First-principles data

diamond cubic Si (space group Fd-3m), interstitial Zr, charge 0, spin 1, about C3v symmetry, nucleus: Si with 4 Si at 2.31 to 2.49 Å and 1 Zr at 2.48 Å, 2.48 Å from the atom with the most spin by DD-PBE0 on HSE06 geometries (remark: the ground state is unsure; not fully relaxed; the isotropic part lacks core polarization) -> isotropic ²⁹Si hyperfine coupling a 7.67 MHz, axial ²⁹Si hyperfine coupling b (A∥ = a + 2b) -0.22 MHz